First-principles data

[DFT-PBEsol] polar Pca2₁ phase of Hf0.5Zr0.5O2 with 3.12 cat.% Be and compensating vacancies on 1.56% of O sites, (001) film at 0% biaxial strain, one quasi-random Zr16Hf15BeO63 cell, single domain, axis 1 the long one and 3 along the polarization as counted from fluorite (remark: not checked against measurements): piezoelectric modulus d33,f of a laterally clamped film along the surface normal = -3.67 pm/V
[transition-state theory on HSE06-D3(BJ)//r2SCAN+rVV10] amorphous Al2O3 with 7.2 OH per nm², Mo(CO)6 adsorbed on a full inhibitor layer of methanethiol (bound by MeSH + OH* → CH3S* + H2O; 4.5 per nm²), 1.11 nm² cell (remark: not checked against measurements; one patch of a glass that a learned potential made; the slab has a lower form; with estimated vibrations): Arrhenius Ea for molecular desorption at 250 °C = 0.68 eV, log10(k_des/s⁻¹) for molecular desorption at 150 °C = 8.4, log10(k_des/s⁻¹) for molecular desorption at 250 °C = 9.9, log10(k_des/s⁻¹) for molecular desorption at 350 °C = 10.9
[RPBE//rev-vdW-DF2] SiHCl2(a) → SiCl2(a) + H(a) on the Si-terminated (112) face of the tetragonal polymorph of MoSi2 (remark: not checked against measurements): reaction energy relative to isolated adsorbed species, without coadsorbate interactions = -0.06 eV
[transition-state theory on rev-vdW-DF2//r2SCAN+rVV10] α-quartz SiO2(0001) at a coverage of 9.7 F nm⁻², etch step (*O)2SiF2 + HCl(g) → (*O)SiClF2 + *OH (HCl breaking the Si-O back bond), 1.44 nm² cell (remark: r2SCAN+rVV10 missed its lab check on barriers): decadic logarithm of the barrier-crossing frequency per vacant site in s⁻¹ from the gas at 1 Torr and 25 °C = -18.2, decadic logarithm of the barrier-crossing frequency per vacant site in s⁻¹ from the gas at 1 Torr and 250 °C = -9.4, decadic logarithm of the barrier-crossing frequency per vacant site in s⁻¹ from the gas at 1 Torr and 600 °C = -4.7, log10 of the rate constant in s⁻¹ for reaction from the adsorbed state at 25 °C = -11.7, log10 of the rate constant in s⁻¹ for reaction from the adsorbed state at 250 °C = -2.1